Computed values

## In3Sn2 [R-3m]
r2SCAN results
imaginary dielectric function ε2 (interband only) at 3 eV: 6.0
imaginary dielectric function ε2 (interband only) at 5 eV: 1.1